Calculated properties

Calculations on La2Ag2ZnHgGa4 in C222 with r2SCAN+SOC yield a formation energy from the elements of -0.5 eV per atom.

Calculations on HfTiSb in P4/nmm, no. 129 with r²SCAN yield a formation energy from the elements of -0.6 eV per atom.

With GGA-PBEsol, we obtain for Zr3NbSi2C2 in P3m1 a formation energy from the elements of -0.8 eV per atom.

Calculations on Au3AsTe4 in I-42m, no. 121 with r²SCAN yield a formation energy from the elements of 0.0 eV per atom.

Calculations on CdInGaSnAs4 in I-4, no. 82 with DFT-LDA yield a formation energy from the elements of -0.2 eV per atom.

With HSE, we obtain for Cd4ZnS2Te3 in R3m, no. 160 a formation energy from the elements of -0.6 eV per atom.

With MACE-MPA-0 (machine-learned potential), we obtain for ordered SrTe0.25Se0.75 in Pmmm, no. 47 a formation energy from the elements of -2.0 eV per atom.

With AM05, we obtain for CaYCu2Ga4 in Amm2 (remark: doubtful: it includes the strain energy of another functional's geometry) a formation energy from the elements of -0.5 eV per atom.

Calculations on PbCd4S3Se2 in C2/m with DFT-LDA (remark: doubtful: it includes the strain energy of another functional's geometry) yield a formation energy from the elements of -0.5 eV per atom.

Calculations on CdAlSbTe in R3m with PET-OMAD-S (machine-learned potential) yield a formation energy from the elements of -0.2 eV per atom.

With optB86b-vdW, we obtain for MgTaN2 in I4_1/amd, no. 141 a formation energy from the elements of -1.3 eV per atom.

With WC, we obtain for Pb3Sn2Se2Te3 in R3m, no. 160 a formation energy from the elements of -0.4 eV per atom.